| Crystal | Space group | Case | Theory | Remark | Result |
|---|---|---|---|---|---|
| Sc6FeSe2(10-10) surface | P-62m, hexagonal | 12.7 Å film | DFT-LDA | - | electron work function 3.2 eV |
| Y3TaPt12 | P4/mmm | neutral Pt vacancy (site 2 of 5), 32-atom cell | HSE | - | density of states N(E) averaged over approximately EF ± 0.4 eV 0.374 states/eV per atom |
| ordered Mg0.5Zn0.5Sc | P4mm, tetragonal | - | HSEsol | - | density of states N(E) averaged over approximately EF ± 0.2 eV 0.619 states/eV per atom; avg. Fermi velocity vF 4.544 10⁵ m/s |
| Sc2Ni2Si(010) surface | C2/c, monoclinic | 7.5 Å film | r²SCAN | - | surface formation energy 1.8 J m⁻² |
| 211 MAX phase Nb2AlC | - | Bi substitutional on Al, 1 in 8 | HSE | - | substitution energy 1.6 eV |
| Ta6Ru7 | R-3m | - | HISS | - | theoretical bandgap 0.0 eV |
| Sc2CuGa3(11-20) surface | P3m1, trigonal | 10.5 Å film | r²SCAN | - | average nearest-neighbour interatomic distance 2.584 angstrom; slab thickness d between the centres of the outermost atoms 8.890 angstrom; minimum interatomic distance 2.444 angstrom |
| Ga2BiSbO8 | Cmmm, orthorhombic | - | HSE | - | theoretical bandgap 1.6 eV |
| CaC2-type BaO2 | - | Zr substitutional on Ba, 1 in 16 | HSE | doubtful: the cells may differ in a second way, such as a distortion that only some of them made, so their differences needn't come from the stated change | theoretical largest Eg near the Fermi energy 4.176 eV; theoretical highest occupied to lowest unoccupied eigenvalue gap 4.176 eV |
| Cs2HfBr4ClI | I4mm, tetragonal | - | GGA-PBEsol | - | stiffness matrix element C33 16.24 GPa; stiffness matrix element C44 7.36 GPa; ω_max(Γ) of the simulation cell 291.2 cm-1; ΔH_mix relative to Cs2HfBr5I (I4mm) and Cs2HfCl5I (I4mm) 1.285 meV/atom; VRH Poisson's ratio 0.264; longitudinal wave velocity of the polycrystalline aggregate 1.966 km s⁻¹ |
| La2Ni3 | Cmce, orthorhombic | - | GGA-PBEsol | - | ΔHf -0.3 eV atom⁻¹ |
| HfTaNb2Ni4Si8 | I4mm, tetragonal | - | HSE03 | - | theoretical bandgap 0.0 eV |